First-principles data

clean (-111) face of ZrO2 in the monoclinic phase, Zn atom (bonded to 2 C, and to 2 O of the surface) of intact adsorbed ZnEt2, adsorbed at an areal density of 0.75/nm²; PBEsol ΔSCF on r²SCAN+rVV10 geometries (remark: its lab check passed, but had no case like this; its calibration, in a metal, may not carry over); core-level Zn 2p3/2 binding energy (from the vacuum level of the adsorbate-free surface, calibrated to one measured line) 1026.19 eV
CH3CH2I* decomposition to CH2CH2I* + H* over Mo(110) in the presence of coadsorbed ethylcyclopentadienyl (EtCp) at 2.3 nm⁻², slab area 1.75 × 10⁻¹⁴ cm² per cell; harmonic transition-state theory on rev-vdW-DF2 (remark: this method missed its lab check on clean surfaces' barriers; the path may rise further; only an estimate, as no saddle converged; may be too fast, as any rise to the separated fragments isn't counted; a reactant or product has no intact minimum; further bonds break past the saddle); log10 of the forward rate constant in s⁻¹ (200 °C) 9.2; log10 of the forward rate constant in s⁻¹ (300 °C) 9.6; log10 of the forward rate constant in s⁻¹ (400 °C) 10.0
bare CoSi2(111), ending in a Si-Co-Si trilayer, ordered monolayer of the phosphonic acid C12H27O3P (R-PO(OH)2 → RPO3H* + ½ H2, R = dodecyl), molecules packed at 3.28 per nm², 2 to a cell; optB88-vdW on rev-vdW-DF2 geometries (remark: not checked against measurements; noisy by about 0.05 eV); work function of the uncoated surface 5.31 eV
stack of α-In2Se3-type Ga2Se3 (fourfold side up), α-In2Se3-type Ga2Se3 (fourfold side down) and α-In2Se3-type Ga2Se3 (fourfold side down) (bottom to top) in AcBbA BaAcB AbBcA stacking, site letters run upward through the stack, cations lowercase and anions uppercase; rev-vdW-DF2 (remark: not checked against measurements; rough, as the gap is nearly or fully closed; sensitive to the choice of valence shells); interlayer binding energy (per interface) 16.27 meV/Å²
(2×1)-reconstructed Si(100) surface with each dimer capped by one OH and one H and all OH on the same side of the row, band of the C-C stretch of CH3 bonded to C (mixed with the N-C stretch of CH2 bonded to C and N; the lower in wavenumber of 2 such; one mode per cell) at the reacting site after the step O-H* + Hf(NEtMe)4 → O-Hf(NEtMe)3* + HNEtMe, computational cell 1.2 nm² in area; PBEsol (remark: not checked against measurements; the product may have lower forms); infrared intensity (per cell, field normal to the surface) 0.0 km/mol
AlN(10-10), clean surface, band of the torsion of CH3 bonded to N (mixed with the motion of the slab's own bonds; 5 modes per cell) at the reacting site after the step Hf(NMe2)4 → Hf(NMe2)3* + NMe2*, computational cell 0.9 nm² in area; PBEsol (remark: the product may have lower forms; less sure, as it couples to atoms that were held); harmonic wavenumber (intensity-weighted mean) 312 cm-1
corundum (aluminum(III) oxide), oxygen divacancy, spin-polarized, total moment 1 μB at charge state +3 and 0 μB at charge state +2; DD-r²SCAN (remark: one charge is never the lowest (negative U); the pair isn't bound at some charges); mass-weighted displacement ΔQ between the charge states (+3/+2) 1.85 amu^½ Å; largest displacement of an atom between the charge states (+3/+2) 0.19 Å
rhodium monosilicide (space group Pnma, No. 62), vacancy-mediated Au diffusion, Rh sublattice, paired with V_Rh, lattice parameters b < a < c; r2SCAN (remark: this method missed its lab check; an upper bound); activation energy of diffusion at a fixed vacancy concentration 2.81 eV
amorphous Si3N4 with 4.3 F and 4.3 NH per nm², surface N atom (bonded to H and Si, and to O of the adsorbate; 0.4 Å below the adsorbate-free surface's top heavy atom) beside reacted O3 (split into O (on N) and O2 (on Si)), coverage 0.86 per nm²; PBEsol ΔSCF on r²SCAN+rVV10 geometries (remark: its lab check passed, but had no case like this; one small patch, and a learned potential made the glass; the surface is metastable, as it has a lower form; other products may be lower); core-level N 1s binding energy (from the vacuum level of the adsorbate-free surface, calibrated to one measured line) 405.48 eV; core-level N 1s binding-energy shift (relative to the substrate's own line) 2.55 eV
fluorinated hexagonal La2O3(0001), with 15.0 F per nm², band of the antisymmetric La-F stretch of F bonded to three La (mixed with the antisymmetric La-F stretch of F bonded to four La; La-F stretch of F bonded to three La; 4 modes per cell), 1.2 nm² cell; r²SCAN+rVV10 (remark: one of several forms of this termination); mean length of the stretching bonds 2.419 Å; Cartesian force constant between the bond's two atoms (along the bond) 3.3 eV/Å²
reaction SiH3Cl* → SiH2Cl* + H* on Si-terminated tetragonal MoSi2(112) precovered with 3.6 (Cp) per nm², slab area 1.65 × 10⁻¹⁴ cm² per cell; RPBE//rev-vdW-DF2 (remark: the layer rearranges into a higher form than its reference, and a lower one may exist; the search may have missed a lower arrangement of the layer); reverse activation barrier from the separately adsorbed products 0.91 eV; energy of the transition state relative to the gas-phase reactant 1.61 eV
aqueous Sc(OH)F(H2O)-OSc(OH)2(H2O) + HF + H3O⁺ reaction (Sc–O cleavage, Sc2O3 cluster model), explicit solvation by 3 further H2O, 1 mol/L etchant with its constituents already together, a pathway other than the lowest identified, initiated by coordination of the new group to the metal; ωB97M-V/C-PCM//B3LYP-D4 (remark: this method missed its lab check; the metal has fewer neighbors than in many solids, so may react far more easily than its film; the metal may hold too few waters; ωB97M-V's barriers on metals are below measured ones; forms with a further bridge, which can be much lower, were left out); Gibbs energy barrier at 25 °C (largest rise from the reactants or any minimum reached first) 68.1 kJ/mol
reaction Ru(CH2CHCHCH2)(PhEt)* → Ru(CH2CHCHCH)(PhEt)* + H* on Ru(10-15) precovered with 5.9 NH per nm², 1.69 nm² cell, PhEt: ethylbenzene; optB88-vdW//rev-vdW-DF2 (remark: the same calculation in rev-vdW-DF2 missed its lab check on clean surfaces' barriers; the layer rearranges into a higher form than its reference, and a lower one may exist; the search may have missed a lower arrangement of the layer); activation barrier from the adsorbed reactant 0.85 eV; energy of the transition state relative to the gas-phase reactant -2.11 eV
non-crystalline In–Ga–Zn oxide with [In]:[Ga]:[Zn] = 3:1:1, H atom (neighbours In at 1.86 Å (which has 5 O), In at 1.93 Å (5 O); nearest O at 2.51 and 2.52 Å) at interstitial H (charge -1; as H on metal; nearest metals In at 1.9 Å, In at 1.9 Å, Ga at 3.2 Å, Ga at 3.3 Å and Ga at 3.3 Å); HSE06 on r²SCAN geometries (remark: such values missed their lab check, which had only other elements; a learned potential made the glass; usually not the lowest form at this charge); quadrupole coupling C_Q of ²H 0.047 MHz; field-gradient asymmetry η 0.57
hydroxylated β-Ga2O3(010) (5.8 terminal OH/nm², 5.8 bridging OH/nm²), O atom (in HO2; bonded to H and O) of the adsorbed product of the step OH* + H2O2 → OOH* + H2O, adsorbed at an areal density of 0.73/nm²; r²SCAN ΔSCF on r²SCAN+rVV10 geometries (remark: its lab check passed, but had no case like this; the product may have lower forms; less sure, as electrons probably drifted into a level that the hole pulls down); core-level O 1s binding energy (from the vacuum level of the adsorbate-free surface, calibrated to one measured line) 538.75 eV; core-level O 1s binding-energy shift (relative to the substrate's own line) 3.01 eV; final-state (screening) part of the O 1s shift (relative to the substrate's own line) 1.18 eV
a single Mo adatom on two layers of pseudomorphic Co on Rh(111); transition-state theory on PBEsol (remark: not checked against measurements; a lower route may have been missed; it's partly embedded in the top layer; functionals disagree on its spin; the added element's arrangement is assumed; the prefactor is assumed, and may be tenfold off); rate per path of exchange with a surface atom (25 °C) 920 s⁻¹; rate per path of exchange with a surface atom (100 °C) 79000 s⁻¹; rate per path of exchange with a surface atom (250 °C) 1.3e+07 s⁻¹; rate per path of exchange with a surface atom (400 °C) 2.2e+08 s⁻¹
HfN (space group Fm-3m), Ca on Hf's site, rich limits set by the pure elements or spontaneous vacancies, ignoring other compounds; optB86b-vdW on r²SCAN geometries (remark: not checked against measurements); solution energy (Hf-rich, Ca from bulk Ca) 0.06 eV; solution energy (N-rich, Ca from bulk Ca) -1.60 eV
Si-O bond breaking by H3PO4(aq) in SiO2 modeled as a Si(OSiH3)F2-OSiH3 cluster, with 6 extra explicit water molecules and 1 M etchant, via an associative route; ωB97M-V/SMD//B3LYP-D4 (remark: this method missed its lab check); electronic energy of the reactant complex relative to the separated reactants -42.8 kJ/mol; electronic energy of the first transition state relative to the separated reactants (Si-O forms and 2 H transfers) -28.9 kJ/mol; electronic energy of the first intermediate relative to the separated reactants (adduct) -53.6 kJ/mol; electronic energy of the second transition state relative to the separated reactants (3 H transfers) -6.9 kJ/mol; electronic energy of the second intermediate relative to the separated reactants (adduct) -14.1 kJ/mol; electronic energy of the third transition state relative to the separated reactants (Si-O breaks) -16.2 kJ/mol
amorphous Ga-Zn oxide (Ga:Zn = 2:1), Ga atom (neighbours O at 1.83, 1.85, 1.96 and 1.99 Å; nearest metal Zn at 2.68 Å; 2.74 Å from the defect) at an O vacancy (charge +2; the missing O was bonded to 3 Ga; nearest metals Ga at 2.7 Å, Ga at 2.7 Å, Ga at 3.3 Å, Zn at 3.3 Å and Ga at 3.3 Å); r²SCAN ΔSCF (remark: not checked against measurements; a learned potential made the glass; without the cell's charged background, about 0.2 eV higher per unit of positive charge); core-level Ga 2p binding-energy shift (relative to its element's mean in the defect-free film) 0.49 eV
BP (F-43m) with O on 1.56% of the P sites (6.7×10²⁰ cm⁻³), periodic array of neutral dopants, at the undoped r2SCAN lattice, site symmetry 3m, no spin-orbit coupling; LAK on r²SCAN geometries (remark: not checked against measurements); magnetic moment per dopant 1 μB; magnetic moment on O 0.04 μB; magnetic moment on O's neighbors 0.33 μB
amorphous In-Ga mixed oxide with a molar In-to-Ga ratio of 1:1, O atom (bonded to 2 In and 1 Ga; 2.44 Å from the defect) at interstitial H (charge +1; as a hydroxyl; nearest metals In at 2.5 Å, In at 2.6 Å, In at 2.7 Å, Ga at 2.8 Å and Ga at 2.8 Å); LAK on r²SCAN geometries (remark: such values missed their lab check; a learned potential made the glass; includes a lasting rearrangement of the glass); quadrupole coupling C_Q of ¹⁷O 3.81 MHz
wurtzite zinc monoxide, N dopant on an O site complexed with the Li interstitial, charge 0, Cs symmetry, local vibrational mode: the 2nd highest of 6; r2SCAN; share of the mode's kinetic energy (on the defect's N) 0.77; share of the mode's kinetic energy (on the defect's Li) 0.04; share of the mode's kinetic energy (on a Zn 1.94 Å from the defect's N, the higher in share of 2 such) 0.03; share of the mode's kinetic energy (on a Zn 1.94 Å from the defect's N, the lower in share of 2 such) 0.03; angle of the motion from the c axis (for the defect's N) 87 degrees
clean Ir(111) surface, loss peak (mostly the Si-H stretch of SiH bonded to Cl and two Ir) in the infrared difference spectrum (after less before, reacting groups only, field normal to the surface, 20 cm-1 line width) of the step SiH2Cl* → SiH2* + Cl* (earlier: SiH2Cl2 dissociates at its bond to Cl), computational cell 1.0 nm² in area; r²SCAN+rVV10 (remark: such values missed their lab check in r2SCAN+rVV10; one H had left the Si atom beforehand, which the equation doesn't show; the product may have lower forms); harmonic wavenumber 2227 cm-1
Cl diffusion into the Al-terminated θ-CuAl2(001) surface, chlorine at 1.4 atoms per nm², moving from its lowest energy minimum at depths up to 2.15 Å to its lowest at depths of 2.15 to 5 Å; RPBE on rescaled rev-vdW-DF2 geometries (remark: not checked against measurements); overall barrier (without zero-point energy) 0.64 eV